Within r2SCAN+rVV10, a neutral Sb vacancy in Ca2ScSbO6 [P21/c] (Sb-rich) is found to have a formation energy of 12.34 eV.

Within DFT (r2SCAN), a neutral magnesium vacancy in lithium magnesium germanate (Li2MgGeO4) [Pmn2_1] (Mg-rich limit) is found to have a formation energy of 9.68 eV.

A neutral Mg vacancy in Ca2Mg12Pt7 [P-6] (Mg-rich) was studied in DFT (r2SCAN), where its formation energy equals 1.84 eV.

Within DFT (r2SCAN), a neutral sulfur vacancy in Cu2ZnGeTe2S2 [C2] (S-rich limit) is found to have a formation energy of 2.33 eV.

Within DFT (r2SCAN), a neutral Co vacancy in Fe2Co5 [C2/m] (Co-rich) is found to have a formation energy of 1.74 eV.

A neutral S vacancy in Sc4AuS2 [Cmcm] (S-rich) was studied in DFT (r2SCAN), where its formation energy equals 4.68 eV.

A neutral In vacancy in SmIrIn [P-62m] (In-rich) was studied in DFT (r2SCAN), where its formation energy equals 2.27 eV.

A neutral Si vacancy in Cu2BeSiTe4 [I-42m] (Si-rich) was studied in r2SCAN+rVV10, where its formation energy equals 1.06 eV.